Calculated properties

SnCr3Ge2 in P6/mmm, no. 191 | PBEsol (remark: without LO-TO splitting) | highest Γ-point phonon frequency 360 cm⁻¹
CaP4 in P21/c, no. 14 | PET-MAD-S 1.6 (machine-learned potential) (remark: without LO-TO splitting) | highest Γ-point phonon frequency 473 cm⁻¹
TiIn2MgO6 in R3, no. 146 | r²SCAN (remark: without LO-TO splitting) | highest Γ-point phonon frequency 677 cm⁻¹
Mg2Pb5S5Se2 in R3m, no. 160 | MACE-MPA-0 (machine-learned potential) (remark: without LO-TO splitting) | highest Γ-point phonon frequency 302 cm⁻¹
Cd5S3Se2 in R-3m | PBEsol (remark: without LO-TO splitting) | highest Γ-point phonon frequency 258 cm⁻¹
InAlY2O6 in Cm, no. 8 | HSE06 (remark: without LO-TO splitting) | highest Γ-point phonon frequency 737 cm⁻¹
In2Ba2O5 in P21/c, no. 14 | PBEsol (remark: without LO-TO splitting) | highest Γ-point phonon frequency 815 cm⁻¹
FeVNb in Imma, no. 74, biaxially strained by -1.2% in the (010) plane | HSE06 (remark: without LO-TO splitting) | highest Γ-point phonon frequency 431 cm⁻¹